First-principles data

Compound	System	Method	Remark	IR intensity per cell with the field normal to the surface [km/mol]
hydroxylated (101) face of α-cristobalite SiO₂ with 4.9 OH nm⁻² present as single silanols	band of the O-H stretch of hydrogen-bonded OH bonded to Si (one mode per cell) at the reacting site before the step O-MoCl4* + H2O → O-MoCl3(OH)* + HCl (earlier: MoCl5 binds at O-H and loses Cl as HCl), 1.6 nm² per periodic cell	PBEsol	not checked against measurements	170